compound & space group & system & theory & remark & result \\
\hline
ordered Sn$_{0.125}$Ge$_{0.125}$Si$_{0.75}$ & I$\bar{4}$, No. 82 & 1 + 1 superlattice & r²SCAN & - & orientationally averaged effective hole mass (harmonic average) 0.190 mₑ \\
Mg$_2$ZnCdSSe$_3$ & Cm, No. 8 & 1 + 1 superlattice & PBEsol & - & orientationally averaged effective hole mass (harmonic average) 0.375 mₑ \\
MgSe & P4$_2$/mnm, No. 136 & - & r²SCAN & - & orientationally averaged effective hole mass (harmonic average) 2.676 mₑ \\
ordered ReAl$_{0.5}$Ga$_{0.5}$Si & P2$_{1}$/m, #11 & 2 + 2 superlattice & r²SCAN & doubtful & orientationally averaged effective hole mass (harmonic average) 0.250 mₑ \\
CsGdSeS & P2/c, No. 13 & 2 + 2 superlattice & r²SCAN & - & orientationally averaged effective hole mass (harmonic average) 0.498 mₑ; max. atomic spin moment m$_s$ 6.770 μB \\
Na$_2$SrS$_2$ & P$\bar{3}$m1, No. 164 & - & HSE06 & - & orientationally averaged effective hole mass (harmonic average) 1.634 mₑ \\
CsAlBiH & P3m1 & - & r²SCAN & doubtful & orientationally averaged effective hole mass (harmonic average) 0.137 mₑ \\
NiPtO4 & P-3m1 & 4 + 4 superlattice & r2SCAN+rVV10 & - & orientationally averaged effective hole mass (harmonic average) 2.548 mₑ \\
CuC$_2$N$_3$ & Cmcm, No. 63 & - & r2SCAN+D3(BJ) & doubtful & orientationally averaged effective hole mass (harmonic average) 1.015 mₑ \\
Ir$_2$Sn$_2$SeS & Pc, No. 7 & 2 + 2 superlattice & AM05 & doubtful & orientationally averaged effective hole mass (harmonic average) 0.346 mₑ \\
CuAgAl$_2$O$_4$ & R$\bar{3}$m, No. 166 & 1 + 1 superlattice & BLYP & doubtful & orientationally averaged effective hole mass (harmonic average) 1.378 mₑ \\
RbZnAs & P6$_3$/mmc, No. 194 & - & r²SCAN & - & orientationally averaged effective hole mass (harmonic average) 0.130 mₑ; Voigt–Reuss–Hill shear modulus 25.08 GPa; modulus of elasticity (Hill average) 60.93 GPa; elastic tensor component C$_{11}$ 100.1 GPa; elastic tensor component C$_{12}$ 27.65 GPa; elastic tensor component C$_{13}$ 9.70 GPa \\
SnSeS & I212121 & 1 + 1 superlattice & PBEsol & doubtful: it relaxed to a cell whose proportions differ from the given one's by over 8% & orientationally averaged effective hole mass (harmonic average) 0.425 mₑ \\
CsRbBr2Cl4 & R-3m & 2 + 2 superlattice & r²SCAN & doubtful & orientationally averaged effective hole mass (harmonic average) 2.215 mₑ \\
YSeF & C2/m & - & r²SCAN & - & orientationally averaged effective hole mass (harmonic average) 0.850 mₑ \\
Pb$_3$SeSI$_2$ & P2/m, No. 10 & 2 + 2 superlattice & r²SCAN & - & orientationally averaged effective hole mass (harmonic average) 0.459 mₑ \\
ordered Hf$_{0.5}$Zr$_{0.5}$O$_2$ & Pm, No. 6 & 1 + 1 superlattice & PBEsol+SOC & doubtful & orientationally averaged effective hole mass (harmonic average) 2.075 mₑ \\
K$_2$AlInSb$_2$ & Cm, No. 8 & 1 + 1 superlattice & r²SCAN & - & orientationally averaged effective hole mass (harmonic average) 0.479 mₑ \\
Ag$_2$ScAlO$_4$ & P2/c, No. 13 & 2 + 2 superlattice & AK13 & - & orientationally averaged effective hole mass (harmonic average) 1.703 mₑ \\
BaSr$_2$TeSe$_2$ & Cc, No. 9 & - & r²SCAN & - & orientationally averaged effective hole mass (harmonic average) 0.467 mₑ \\
Pb$_3$S$_2$I$_2$ & C2/m, No. 12 & - & r²SCAN & - & orientationally averaged effective hole mass (harmonic average) 0.418 mₑ \\
PbSnSSe & Cm & - & GLLB-SC & - & orientationally averaged effective hole mass (harmonic average) 0.323 mₑ \\
Cu$_2$C$_2$N$_2$SeS & Pm, No. 6 & 3 + 3 superlattice & revTPSS & - & orientationally averaged effective hole mass (harmonic average) 0.676 mₑ \\
KBaSb & P6$_3$/mmc, No. 194 & - & HSEsol & - & orientationally averaged effective hole mass (harmonic average) 0.183 mₑ; Voigt–Reuss–Hill shear modulus 14.94 GPa; modulus of elasticity (Hill average) 37.58 GPa; elastic tensor component C$_{11}$ 47.04 GPa; elastic tensor component C$_{12}$ 26.17 GPa; elastic tensor component C$_{13}$ 9.75 GPa \\
In$_2$SeSH$_2$ & P1, No. 1 & 1 + 1 superlattice & r2SCAN+D3(BJ) & - & orientationally averaged effective hole mass (harmonic average) 2.473 mₑ \\
KNaYb$_2$Se$_4$ & P$\bar{6}$m2, No. 187 & 1 + 1 superlattice & r²SCAN & - & orientationally averaged effective hole mass (harmonic average) 0.501 mₑ \\
LiCuSiS$_3$ & P1, No. 1 & 2 + 2 superlattice & LDA & - & orientationally averaged effective hole mass (harmonic average) 0.878 mₑ \\
Cu$_2$InAlS$_2$TeSe & P1, No. 1 & 1 + 1 superlattice & optB88-vdW & - & orientationally averaged effective hole mass (harmonic average) 0.318 mₑ \\
Cs$_2$BiSbTe$_4$ & Pm, No. 6 & 2 + 2 superlattice & PBEsol+D3(BJ) & - & orientationally averaged effective hole mass (harmonic average) 1.277 mₑ \\
Li2Lu2Pd2SiGe & R3m & 1 + 1 superlattice & r²SCAN & - & orientationally averaged effective hole mass (harmonic average) 0.210 mₑ \\
LN-type ZnSnO$_3$ & - & - & mBJ & - & orientationally averaged effective hole mass (harmonic average) 2.502 mₑ \\
Cs$_2$AuCuTe$_2$ & C2/m, No. 12 & - & r2SCAN+D4 & doubtful & orientationally averaged effective hole mass (harmonic average) 0.436 mₑ \\